DFT results

Crystal; Space group; System; Theory; Result
intermetallic ScHfIr2; Immm, No. 71; -; HSE12s; electronic density of states near the Fermi level (within about 0.4 eV) 0.289 states/eV per atom
Pa3P4; I-43d; neutral H interstitial, 28-atom cell; optB88-vdW; electronic density of states near the Fermi level (within about 0.4 eV) 1.340 states/eV per atom
Al2B7CMo2; P1, No. 1; middle impurity pair; r²SCAN; "electronic density of states near the Fermi level (within about 0.4 eV) 0.249 states/eV per atom; pairwise interaction energy ΔE_int (positive = repulsive) -0.031 eV"
niobium aluminum boride (Nb4AlB); P4/mcc, No. 124; neutral B-on-Al antisite defect (BAl), supercell size: 24 atoms; r²SCAN; electronic density of states near the Fermi level (within about 0.4 eV) 0.547 states/eV per atom